electron-impact cracking of SbHF₂ gas to SbHF⁺ + F + 2e⁻ was studied in B2GP-PLYP-D3(BJ)//ωB97X-D3(BJ) (remark: not checked against measurements), where its thermochemical threshold energy at 0 K equals 13.25 eV. the transition state for diffusion of N into the Rh(111) surface (the most weakly bound atom of an adsorbed layer of 5.3 N atoms/nm² (3 per cell), with the others left on the surface, between its most stable site up to 2.15 Å deep and that 2.15 to 4.3 Å deep) was studied in rev-vdW-DF2, where its vibrational frequency of N in the fixed host (lower of two modes across the path) equals 731 cm⁻¹ and its vibrational frequency of N in the fixed host (higher of two modes across the path) equals 766 cm⁻¹.